Simulation summary

amorphous InGaZnO4 (cooled at 270 K/ps), O atom (of a hydroxyl; neighbours Ga at 1.83 Å (which has 4 O); H at 0.969 Å; 0.97 Å from the defect) at interstitial H (charge -1; as a hydroxyl; nearest metals Ga at 2.3 Å, Ga at 2.8 Å, In at 3.3 Å, In at 3.3 Å and In at 3.6 Å); LAK on r2SCAN geometries (remark: such values missed their lab check; a learned potential made the glass; metals trap two of the electrons, and in HSE06 such forms are almost never as stable as charge +1); ¹⁷O quadrupolar coupling constant C_Q: -7.13 MHz; η (EFG): 0.81